Simulation summary

Q: What does rSCAN give for LaSr (P-6m2) (keeping the CaLa lattice)?
A: The D(E) averaged from about 0.2 eV below to about 0.2 eV above EF is 1.546 states/eV per atom and the mean magnitude of the group velocity on the Fermi surface is 2.520 10⁵ m/s.

Task: estimate the HSE06 result for IrCu2Zn (I4/mmm) (on the lattice of IrRh2Zn).
Answer: D(E) averaged from about 0.2 eV below to about 0.2 eV above EF 0.403 states/eV per atom and mean magnitude of the group velocity on the Fermi surface 5.940 10⁵ m/s